First-principles data

With r²SCAN+rVV10, we obtain for Ba3Br2Cu6O8 (space group P4/mmm) a max. atomic moment of 0.60 μB, a μ_0M_s of 0.00 T, a magnitude of the spin polarisation of the Fermi-level density of states of 0.0 % and a magnetic energy difference ΔE = E_other − EFM (lowest-energy other order) of -38 meV per magnetic atom.
With DFT (r2SCAN), we obtain for CaHo2N4Zr (space group Fmm2) (remark: 4f levels left out) a calculated Eg of 1.3 eV.
Calculations on C7Th (space group C2/m) with DFT (r2SCAN) yield a D_calc of 6.02 g/cm^3, a decomposition energy (negative if stable) of 73 meV per atom, an energy of cohesion of 7.48 eV/atom and a D(EF) of 0.28 per eV per atom.
With r²SCAN+rVV10, we obtain for AgCl6Ga (space group P2/c) a total magnetic moment per atom of 0.0 μB/atom.
With PBE linear response, we obtain for AlB2Fe2 (space group P4/mbm) (transition: Curie) a Curie-Weiss temperature from linear response of 827 K and a width of the magnon spectrum calculated by linear response of 818 meV.
With DFT (r2SCAN), we obtain for Be2F6NaRb (space group Immm) a total magnetic moment per atom of 0.0 μB/atom.
Calculations on chromium antimonate (CrSbO4) (space group Cmmm) (start: HSE06) with spin-polarised G0W0@HSE06 (with PBE+U's spin-orbit coupling added) yield a HSE06+G0W0 band gap with spin-orbit coupling of 3.62 eV, an energy separation between spin-up and spin-down conduction band minima from one-shot GW on HSE06 with spin-orbit interaction of 0.00 eV and an E(lowest empty d) − E_CBM (G₀W₀/HSE06 + SOC) of 0.08 eV.
Calculations on Ag3F10Zr (space group P-3m1) with DFT (r2SCAN) yield a max. atomic moment of 0.36 μB, a μ_0M_s of 0.00 T and a magnetic energy difference ΔE = E_other − EFM (lowest-energy other order) of -34 meV per magnetic atom.